Computed values

3R-MoSeS (R3m), neutral Mo vacancy, Mo-rich
functional: r²SCAN+rVV10
unrelaxed formation energy E_f: 6.78 eV
total magnetic moment change ΔM: 0.0 μB

TaMoS4 (Cmm2)
functional: HSE
calculated E_g (monolayer): 0.70 eV